With LDA, we obtain for the (10-10) surface of SrZnO2 [P3121] (11.4 Å film) a surface energy of 1.38 J/m2.
With GGA-PBEsol, we obtain for the (010) surface of Ag2CuAl2 [Imm2] (3.8 Å film) a surface energy of 1.33 J/m2.
With PET-OMAD-S (machine-learned potential), we obtain for a (11-20)-oriented intermetallic BaSrIrGa surface [R3m, rhombohedral] (thickness t = 4.3 Å) a surface energy of 0.51 J/m2.
With PET-OMat-S+D3(BJ) (machine-learned potential), we obtain for the (110) surface of K5AuCl4 [C2/m] (12.6 Å film) a surface energy of 0.43 J/m2.
Calculations on the (100) surface plane of lithium barium aluminum sulfide (LiBa2AlS4) [P21/m, monoclinic] (thickness t = 13.7 Å) with r²SCAN yield a surface energy of 0.65 J/m2.
Calculations on a (001)-oriented FeB-type hafnium monosilicide surface (thickness t = 7.8 Å) with GGA-PBEsol yield a surface energy of 2.58 J/m2.
With LDA, we obtain for the (100) surface plane of zirconium titanium nitride (Zr3TiN4) [I4/mmm, tetragonal] (thickness t = 6.7 Å) (remark: doubtful: it includes the strain energy of another functional's geometry) a surface energy of 1.78 J/m2.
With HSE, we obtain for a (11-20)-oriented Pd2AsTe surface [P-6m2, hexagonal] (thickness t = 9.9 Å) (remark: doubtful: it includes the strain energy of another functional's geometry) a surface energy of 0.49 J/m2.